First-principles data

At the SevenNet-l3i5+D3(BJ) (machine-learned potential) level, Ce2SeF4 (R-3m) shows a formation energy of -3.52 eV per atom.